DFT results

Compound  Space group  Functional  Result
Ce5Nb2O12  C2/m  r²SCAN+U  minimum niobium–oxygen bond distance d<sub>min</sub> 1.96 Å; minimum cerium–oxygen bond distance d<sub>min</sub> 2.41 Å
CaGa<sub>4</sub>Ni  Cmcm  r²SCAN  magnitude of e²qQ/h at the Ni site 5.65 MHz; position of the highest-frequency peak in the nickel NQR spectrum 2.86 MHz
Au<sub>3</sub>Ba<sub>4</sub>  C2/m  r²SCAN  per-atom electron population of the occupied Ba(5p) states 6.0; occupied Ba 5p band center relative to the Fermi level -14.47 eV; per-atom electron population of the occupied Au(5d) states 9.9; occupied Au 5d band center relative to the Fermi level -4.77 eV
Br<sub>2</sub>LuS<sub>2</sub>Sc  Pmm2  r²SCAN+rVV10  E<sub>hull</sub> 8 meV per atom; E<sub>coh</sub> 5.15 eV atom⁻¹; theoretical density 4.64 g/cm³
Ca<sub>2</sub>GaZn<sub>3</sub>  Cm  r²SCAN  single-crystal elastic constant C11 83.4 GPa; single-crystal elastic constant C12 29.3 GPa; single-crystal elastic constant C13 34.8 GPa; single-crystal elastic constant C22 125 GPa; single-crystal elastic constant C23 24.0 GPa; single-crystal elastic constant C33 91.4 GPa
MoN<sub>4</sub>Sr<sub>2</sub>Zn  Pmmn  r²SCAN  effective hole mass parallel to a 1.2 m0; effective mass of holes in the c direction 2.7 m0; hole mass along the b-axis 5.1 m0
AmF<sub>8</sub>Ra<sub>2</sub>  C2/m  r²SCAN  Bader partial charge averaged over Ra sites 1.77 e; Bader partial charge averaged over Am sites 2.69 e; Bader partial charge averaged over F sites -0.78 e
MoPdZr<sub>2</sub>  P4/mmm  r²SCAN  density of states at the Fermi energy 0.82 per eV per atom
In<sub>3</sub>Sb<sub>3</sub>Sc<sub>10</sub>  P-62m  r²SCAN  Bader volume averaged over Sc sites 14.7 Å³; Bader volume averaged over In sites 37.4 Å³; Bader volume averaged over Sb sites 38.0 Å³
InK<sub>2</sub>Te<sub>4</sub>Tl  I-42m  HSE  calculated minimum direct band gap 1.36 eV; calculated SOC-corrected band gap 0.91 eV; calculated direct gap E<sub>g</sub>,dir with spin-orbit coupling included 1.35 eV
CsSe<sub>4</sub>SrV  P2<sub>1</sub>/m  r²SCAN+rVV10  m<sub>e</sub>* (DOS) 2.7 m0; CB effective density of states at room temperature 1.1e+20 cm⁻³; gap to the next-higher conduction band 0.13 eV; effective mass of holes 1.1 m0; valence-band density-of-states effective mass 2.7 m0; valence-band effective DOS at room temperature 1.1e+20 cm⁻³
Mg<sub>2</sub>Rh<sub>3</sub>Zr  P4/mmm  r²SCAN  volume per atom 15.8 Å³/atom